Calculated properties

[PBEsol+D3(BJ)] double perovskite MgLa₂GeO₆, +1% uniaxial strain along [11-20]: volume per atom = 11.5 Å^3/atom
[r²SCAN] hexagonal BaAuGe in P6̄m2 (remark: doubtful: two programs disagree under PBEsol): bulk resistivity at room temperature = 73.9 micro-ohm cm